First-principles data

At the hybrid DFT (HSE06) level, a Ta-on-Sn substitution paired with a Zn-on-Sn substitution (TaSn–ZnSn) in tetragonal rutile tin dioxide (charge +1, spin 1, about C1 symmetry, nucleus: Sn with 6 O at 2.02 to 2.19 Å, 4.93 Å from the atom with the most spin) shows a Voronoi spin population of the atom of -0.007 electrons, a site-projected net spin of s character (PAW sphere) of -0.004 electrons, a p-orbital spin population in the atom's PAW sphere of -0.007 electrons, an atomic d spin population ρd (PAW sphere) of -0.002 electrons and a f-electron spin density integrated over the atomic PAW sphere of 0.001 electrons.
According to collision theory for hard spheres 5 Å across, the gas-phase abstraction TaH3Cp2 + Br → TaH2Cp2 + HBr (remark: not checked against measurements; no saddle was found, and the real rate may be far lower; a second search found a slower path, over a saddle) has a log10 of the upper-bound bimolecular rate constant in cm³/(molecule·s) at 100 °C (high-pressure limit) of -9.6, a log10 of the upper-bound bimolecular rate constant in cm³/(molecule·s) at 200 °C (high-pressure limit) of -9.5, a log10 of the upper-bound bimolecular rate constant in cm³/(molecule·s) at 300 °C (high-pressure limit) of -9.5 and a log10 of the upper-bound bimolecular rate constant in cm³/(molecule·s) at 400 °C (high-pressure limit) of -9.4.